Ga2Al4As3Sb3 in Pm, #6, neutral V_As center (site 2 of 3), 24-atom cell by r²SCAN+D3(BJ)-ATM (remark: doubtful) -> total spin magnetic moment of the cell 0.333 Bohr magnetons, highest spin moment of any atom 0.044 Bohr magnetons
parkerite-type Ni3Bi2Se2, neutral V_Bi center (site 1 of 2), 28-atom cell, from the pure elements by r²SCAN -> E_f 0.8 eV
KNaTaNbO6 in Pmmm, #47 by PBEsol -> average electron effective mass 0.39 m0
NaY2AgSe4 in P2/m, neutral Y vacancy (site 1 of 2), 32-atom cell by r²SCAN -> average outward relaxation of the first-neighbor shell around the defect 0.281 angstrom, greatest distance moved by any host atom 0.313 angstrom
Ba3Sr (001) in Cmcm, #63, 10.3 Å film by HSE12s -> calculated band gap 0.0 eV
Mg3CTe in Pm-3m, #221 by revTPSS -> average volume per atom 18 Å3/atom
PdNi2InSb in P3m1, #156, neutral Ni_Pd center, 30-atom cell by PBEsol -> N(E) within ~0.4 eV of E_F 0.539 states/eV per atom
AlNb2W5 in Pm by PBEsol -> bulk modulus B_0 253 GPa
NaBiF6 in R-3, #148, Ba_Na center, 1 in 4 by HSE06 (remark: doubtful: a missing or small moment may come from starting with too little spin, or none) -> calculated energy separation between the highest filled and lowest empty states 0.000 eV, total spin magnetic moment of the cell 0.000 Bohr magnetons, highest spin moment of any atom 0.000 Bohr magnetons
CaNi4AsP2 in P4/mmm, Sb substituting for P, 1 in 8 by PET-OMat-S (machine-learned potential) -> substitution energy 1.2 eV
chalcopyrite CuBSe2 in I-42d, Ge substituting for Cu, 1 in 10 by r²SCAN -> total spin magnetic moment of the cell 1 Bohr magnetons, highest spin moment of any atom 0.273 Bohr magnetons
Ag2Al3 in R-3m, #166 by r²SCAN -> N(E) within ~0.2 eV of E_F 0.311 states/eV per atom
Ba4CaF10 in I4/m, neutral Ba vacancy, 30-atom cell by PBEsol -> total spin magnetic moment of the cell 2 Bohr magnetons, highest spin moment of any atom 0.482 Bohr magnetons
ZrAg4 (001) in Immm, #71, 21.8 Å film by HISS (remark: doubtful: it includes the strain energy of another functional's geometry) -> surface energy σ 0.8 J/m²
CuSO4 in P21/m, #11, sheet, 1 layer by rVV10 (remark: not the ground state) -> calculated band gap 0.5 eV
Au5Cu, (010) film, about 8 Å thick ({11-20} on the underlying hexagonal axes), with Ag for the outermost Au by HSE06 -> calculated band gap 0.0 eV
Sr5Bi3 in P63/mcm, #193, Pb_Bi center, 1 in 12 by SG4 -> N(E) within ~0.4 eV of E_F 0.327 states/eV per atom
Rb3NbSe3Te in R3m, #160 by HSE06 -> calculated largest E_g near the Fermi energy 2.605 eV, calculated energy separation between the highest filled and lowest empty states 2.605 eV
SnGeBi2Se5 (010) in Cm, #8, 5.8 Å film by optB86b-vdW -> electron affinity 3.6 eV
Nb3TeCl7 in P-3m1, #164, sheet, 1 layer by PET-OMAD-S+D3(BJ) (machine-learned potential) -> energy of cleavage 0.4 J/m²
CaLa2ZrO6 in P21/c, (010) surface, 6.0 Å film by LDA (remark: doubtful: it includes the strain energy of another functional's geometry) -> surface energy σ 1.2 J/m²
InAl5P6 in C222, neutral Al vacancy (site 2 of 3), 24-atom cell, from the pure elements by WC (remark: doubtful: it includes the strain energy of another functional's geometry) -> E_f 4.1 eV
LiUO3 (11-20) in R3c, #161, 5.4 Å film by PBEsol -> calculated band gap 0.2 eV
Nb2CrFe3 in R-3m, #166 by PBEsol -> N(E) within ~0.4 eV of E_F 1.332 states/eV per atom
Al2NP in R3m, Sn substituting for P, 1 in 7 by r²SCAN+D3(BJ)-ATM -> total spin magnetic moment of the cell 1 Bohr magnetons, highest spin moment of any atom 0.049 Bohr magnetons
Pd12TeSeS2 in Imm2 by SOGGA -> N(E) within ~0.4 eV of E_F 0.626 states/eV per atom
hexagonal La2O3 in P-3m1, #164 by HSE06+SOC -> calculated largest E_g near the Fermi energy 5.387 eV, calculated energy separation between the highest filled and lowest empty states 5.387 eV; vs measured: band gap 6.0 eV
Pt2AgB in R3m, #160 by PET-MAD-S 1.6 (machine-learned potential) -> C11 126.1 GPa, C12 117.3 GPa, C13 125.3 GPa, C33 161.6 GPa, C44 36.64 GPa
BaYb2NiO5 in Immm by v2-sregTM (remark: 4f moments left out) -> highest spin moment of any atom 1.600 Bohr magnetons
Ca2LaRuO6 in R-3, #148, Fe_Ru center, 1 in 4 by PBEsol+SOC (remark: doubtful: the moment doesn't fit the electron count, so bands are partly filled on this k-mesh) -> total spin magnetic moment of the cell 11.86 Bohr magnetons, highest spin moment of any atom 2.398 Bohr magnetons, largest orbital moment magnitude on any atom 0.034 Bohr magnetons
BaCaSi (100) in Pnma, #62, 12.7 Å film by HISS+SOC (remark: doubtful: the gap is so narrow that the bands may be crossed or inverted) -> calculated band gap 0.1 eV
Sc2TaNbO8 in Immm, #71 by MACE-MPA-0 (machine-learned potential) (remark: doubtful: the cell and its end members may not have kept one structure) -> mixing energy relative to ScTaO4 and ScNbO4 in the Cmmm structure -0.721 meV per atom